{"compound": "Sn₄Te₂S₃Se₃", "space_group": "#156", "method": "DFT (LDA)", "remark": "doubtful: the cell and its end members may not have kept one structure", "energy relative to the composition-weighted average of Sn₄S₅Se₃ and Sn₄Te₅Se₃ in their P3m1 forms [meV atom⁻¹]": 26.14}